PtS in P42/mmc, -1.5% biaxial strain in the (001) plane
functional: r²SCAN
strain normal to the (001) plane: 1.216 %

Hf2Ti2Hg2AlGa in Pmm2, orthorhombic
functional: SevenNet-0 (machine-learned potential)
volume: 18 Å³/atom

CI3F3Si in C2/m, monoclinic, under an applied pressure of 1.5 GPa
functional: PET-OMAD-S+D3(BJ) (machine-learned potential)
volume: 23 Å³/atom

Zr3HfO8 in Pmm2, orthorhombic, +1.5% shear, axes [100] and [010]
functional: HSE06@PBE
calculated smallest direct gap: 6.217 eV